Computed values

When In5As2Sb3 (R3m, No. 160) (under 0.5 GPa pressure) is calculated with GGA-PBE, the unit-cell edge length a is 4.555 Å, the lattice parameter c is 55.64 Å, the crystal density is 5.426 g cm⁻³, the mean distance to the closest neighbouring atom is 2.755 Å, the shortest Sb nearest-neighbour distance is 2.820 Å and the longest Sb–neighbour distance in the first coordination sphere is 2.873 Å.

When K4Mn3O6 (potassium manganese oxide) (P-1, No. 2) is calculated with PBE+U, the volume per atom is 19.1 Å3/atom.

When BiIn2Al2As2Sb (Pmm2, No. 25) (-1% uniaxial strain parallel to [010]) is calculated with GGA-PBE, the calculated electronic band gap is 0.00 eV.

When MgCd2SSe2 (I-4m2, No. 119) is calculated with DFT-LDA (remark: doubtful: it includes the strain energy of another functional's geometry), the ΔH_f is -0.79 eV atom⁻¹.